Task: estimate the GGA-PBEsol result for In3Al2P2As3 in R3m.
Answer: lowest Γ-point phonon frequency excluding acoustic modes (imaginary reported as negative) 34.41 1/cm

Task: estimate the OFR2 result for LaAg2Al2 in I4/mmm, #139 (at 6 GPa).
Answer: mean atomic volume 20 Å^3/atom